Simulation summary

When the aqueous half-reaction [MoO(H2O)5]²⁺ + e⁻ ⇌ [Mo(OH)2(H2O)4]⁺ is calculated with r2SCAN-D4/SMD//B3LYP-D4 with no outer waters and a literature proton hydration energy (remark: the same calculation in ωB97M-V/SMD missed its lab check; the method's mean absolute error on like measurements is 0.26 V), the E⁰ vs. standard hydrogen electrode is -0.15 V.
When the aqueous half-reaction [RuO2(H2O)4]²⁺ + 2 e⁻ ⇌ [Ru(OH)4(H2O)2] is calculated with PBE0-D3(BJ)/SMD//B3LYP-D4 with 12 explicit outer waters (remark: the method's mean absolute error on like measurements is 0.19 V), the E⁰ vs. standard hydrogen electrode is 1.42 V.
We ran ωB97M-V/C-PCM//B3LYP-D4 with no outer waters and a literature proton hydration energy on the aqueous half-reaction [Ru(NH3)6]³⁺ + e⁻ ⇌ [Ru(NH3)6]²⁺ (remark: the same calculation in ωB97M-V/SMD missed its lab check) and found that its E⁰ vs. standard hydrogen electrode is 0.61 V.
We ran LC-ωPBE-D3(BJ)/SMD//B3LYP-D4 with no outer waters on the aqueous half-reaction [VO2Cl2]⁻ + H2O + H⁺ + e⁻ ⇌ [VOCl2(OH)(H2O)]⁻ (remark: the same calculation in ωB97M-V/SMD missed its lab check; the method's mean absolute error on like measurements is 0.44 V) and found that its E⁰ vs. standard hydrogen electrode is 0.79 V.